DFT results

When Al2VO4 (#74) is calculated with HSE06, the enthalpy of formation is -2.93 eV per atom. When SrScZrN3 (P21/m) is calculated with r2SCAN, the enthalpy of formation is -1.74 eV per atom. We ran r2SCAN on TlCuFe2Se2S2 (Ccc2) and found that its enthalpy of formation is -0.49 eV per atom. When low-temperature 4H-strontium manganite is calculated with r²SCAN+U, the enthalpy of formation is -2.55 eV per atom. We ran r2SCAN on SrYO2 (#11) and found that its enthalpy of formation is -3.11 eV per atom. We ran r2SCAN on B2 ScAl (Pm-3m) and found that its enthalpy of formation is -0.47 eV per atom. When ordered In0.5Ga0.5Sb2 (#12) is calculated with r²SCAN+rVV10, the enthalpy of formation is -0.10 eV per atom. We ran r²SCAN+U on Li8Mn3Sn4O15 (#12) and found that its enthalpy of formation is -2.08 eV per atom. When Zn3MoO5 (#12) is calculated with r2SCAN, the enthalpy of formation is -1.63 eV per atom. When Sr2CoRh3 (R-3m) is calculated with r2SCAN, the enthalpy of formation is -0.16 eV per atom. When Sr2MgAlN3 (#1) is calculated with r2SCAN, the enthalpy of formation is -1.05 eV per atom. We ran r²SCAN+U on MgNiO(BO3) (P21/c) and found that its enthalpy of formation is -2.22 eV per atom. We ran r²SCAN+rVV10 on Cu2VS2 (P2/m) and found that its enthalpy of formation is -0.39 eV per atom. We ran HSE06 on Ruddlesden-Popper Sr3Fe2O6 and found that its enthalpy of formation is -2.42 eV per atom. When Sr3Fe2O6 (I4/mmm) is measured, the formation enthalpy is -684.6 kcal/mol (298 K). When Y2SbO5 (#1) is calculated with r²SCAN+rVV10, the enthalpy of formation is -3.08 eV per atom. We ran r²SCAN+rVV10 on Hf2SnO6 (#14) and found that its enthalpy of formation is -3.20 eV per atom. We ran r²SCAN+rVV10 on ZnSc2TeO6 (#62) (spin-restricted) and found that its enthalpy of formation is -2.58 eV per atom. When MoBC (#186) is calculated with r2SCAN, the enthalpy of formation is -0.07 eV per atom. When Na4Li2Co2O5 (#136) is calculated with HSE06, the enthalpy of formation is -1.37 eV per atom. We ran r²SCAN+rVV10 on LuAg3Br6 (#166) and found that its enthalpy of formation is -0.96 eV per atom. When Cu5FeSc2Ga3AlO13 (P3m1) is calculated with r²SCAN+U, the enthalpy of formation is -2.10 eV per atom. We ran r²SCAN+rVV10 on ordered GeSe0.5S0.5 (#6) and found that its enthalpy of formation is -0.21 eV per atom. When ScZn2Ge3 (Pmm2) is calculated with r2SCAN, the enthalpy of formation is -0.25 eV per atom. We ran r2SCAN on Ga2RuO6 (#33) and found that its enthalpy of formation is -1.49 eV per atom.